Calculated properties

- AgLi₂As (#63), in the Li₂AgSb lattice: PBE lowest optical phonon at the zone centre (negative if imaginary) -33.68 cm⁻¹
- Fe₂YLaO₆ (#123): SevenNet-0 (machine-learned potential) lowest optical phonon at the zone centre (negative if imaginary) -271.1 cm⁻¹
- Si2GeSn (P3m1), -2.25% uniaxial strain along [1-100]: PET-OMAD-S (machine-learned potential) lowest optical phonon at the zone centre (negative if imaginary) 47.08 cm⁻¹
- NaTl-type AlLi: r2SCAN lowest optical phonon at the zone centre (negative if imaginary) 275.4 cm⁻¹
- Al2SnO5 (Pnma): rigid-ion Morse (force field) lowest optical phonon at the zone centre (negative if imaginary) -94.86 cm⁻¹
- CdHgSSe (P3m1): r2SCAN lowest optical phonon at the zone centre (negative if imaginary) 25.47 cm⁻¹
- MoLaCaTlO₆ (#216): PET-OMat-S (machine-learned potential) lowest optical phonon at the zone centre (negative if imaginary) -234.5 cm⁻¹
- ordered Si₀.₅Sn₀.₅ (#186), (0001) biaxial strain, ε = +0.5%: LDA lowest optical phonon at the zone centre (negative if imaginary) 41.63 cm⁻¹
- WSiAs (#129): BLYP lowest optical phonon at the zone centre (negative if imaginary) 101.3 cm⁻¹
- GaCdInO4 (R3m), at 7.5 GPa: PBEsol lowest optical phonon at the zone centre (negative if imaginary) 58.95 cm⁻¹
- WTaCN (#160): SevenNet-0 (machine-learned potential) lowest optical phonon at the zone centre (negative if imaginary) 78.48 cm⁻¹
- ordered Hg₀.₅Zn₀.₅S₀.₅Se₀.₅ (#156): Stillinger-Weber (force field) lowest optical phonon at the zone centre (negative if imaginary) 39.05 cm⁻¹
- MgKP (#129): PBEsol lowest optical phonon at the zone centre (negative if imaginary) 107.2 cm⁻¹
- Ta₅SiC₆ (#157): MACE-MPA-0 (machine-learned potential) lowest optical phonon at the zone centre (negative if imaginary) 73.92 cm⁻¹
- γ-GaSe (#160), (0001) biaxial strain, ε = -2%: PBE+D3(BJ) lowest optical phonon at the zone centre (negative if imaginary) 54.92 cm⁻¹
- BAl₃P₂As₂ (#25): GFN1-xTB (tight binding) lowest optical phonon at the zone centre (negative if imaginary) 54.06 cm⁻¹